When Ba₂InO₆Sn [No. 225] is calculated with r2SCAN, the computed VBM-to-CBM gap of the insulating spin channel is 2.90 eV.